Calculated properties

1. ZrS3 in P2_1/m, Mn_S (site 1 of 3), site fraction 1/24: PET-OMat-S (machine-learned potential) (remark: doubtful: it includes the strain energy of another functional's geometry) substitution energy 1.12 eV
2. α-cristobalite GeO2 in P41212, Ag substituting for Ge, 1 in 8: GGA-PBEsol substitution energy 7.51 eV
3. Ni2PtCoFe4 in Pmm2, Cu_Fe (next to 4 Co, 4 Fe, 2 Ni and 2 Pt), site fraction 1/16: MACE-MPA-0 (machine-learned potential) (remark: doubtful: it relaxed to a cell whose proportions differ from the given one's by over 8%) substitution energy 0.16 eV
4. Hg6CdSeTe6 in Imm2, In_Hg (site 1 of 3), site fraction 1/12: N12 (remark: doubtful: it includes the strain energy of another functional's geometry) substitution energy 0.07 eV
5. ZnPtCoMn in F-43m, Ga_Co, site fraction 1/8: r²SCAN substitution energy -0.50 eV
6. Ga4Cr in R-3m, W_Cr, site fraction 1/5: r²SCAN substitution energy 0.22 eV
7. WTa3S7Se in Cm, Sb_S (site 2 of 7), site fraction 1/21: r2SCAN+D3(BJ) substitution energy 2.75 eV
8. Sn3TaS4Se4 in Pm, Cl_Se (site 1 of 3), site fraction 1/8: PET-OMat-S (machine-learned potential) (remark: doubtful: it includes the strain energy of another functional's geometry) substitution energy -1.08 eV
9. AlGa2N2As in P3m1, Cd_Al (3-fold site), site fraction 1/6: HSE substitution energy 0.73 eV
10. Ba2GaBi5 in I4mm, Al substituting for Ga, 1 in 4: HSE (remark: doubtful) substitution energy 0.23 eV
11. ordered Mg0.25Cd0.25Zn0.5O in I-4, As_O, site fraction 1/16: r2SCAN+D3(BJ)-ATM (remark: doubtful: it includes the strain energy of another functional's geometry) substitution energy 5.41 eV
12. La2Zn4GaAl3 in C222, Hf substituting for La, 1 in 6: GGA-PBEsol (remark: doubtful) substitution energy 2.04 eV